Computed values

[r2SCAN+rVV10] Ga₁₂SbAs₂P₉ (space group P31m): elastic shear modulus = 53 GPa, elastic modulus (E) = 131 GPa
[DFT (r2SCAN)] LuHfTaN₄ (space group P2₁/c): elastic shear modulus = 139 GPa, elastic modulus (E) = 346 GPa
[DFT (r2SCAN)] MnFe₃Co₄ (space group Im-3m): elastic shear modulus = 126 GPa, elastic modulus (E) = 314 GPa
[r2SCAN+rVV10] KSc3O5 (space group C2/m): elastic shear modulus = 57 GPa, elastic modulus (E) = 145 GPa
[DFT (r2SCAN)] MgAs₂O₅ (space group P-1): elastic shear modulus = 24 GPa, elastic modulus (E) = 60 GPa
[DFT (r2SCAN)] NbMn2Co4Bi4 (space group P4/mmm): elastic shear modulus = 28 GPa, elastic modulus (E) = 74 GPa
[DFT-PBEsol] Pd₆AlSnSi (space group P-6): elastic shear modulus = 47 GPa, elastic modulus (E) = 130 GPa
[DFT (r2SCAN)] NiIrP₆ (space group Pn-3): elastic shear modulus = 98 GPa, elastic modulus (E) = 240 GPa
[r2SCAN+rVV10] KGaGe₄Se₁₀ (space group I-4): elastic shear modulus = 6 GPa, elastic modulus (E) = 16 GPa
[DFT (r2SCAN)] GeIrO₄ (space group Pmma): elastic shear modulus = 116 GPa, elastic modulus (E) = 306 GPa
[r2SCAN+rVV10] Cs₁₂(HF)(SH)₆(SeH)₄Te (space group Pm): elastic shear modulus = 9 GPa, elastic modulus (E) = 24 GPa
[DFT (r2SCAN)] RbHf₇Nb₂N₁₀ (space group R-3m): elastic shear modulus = 125 GPa, elastic modulus (E) = 316 GPa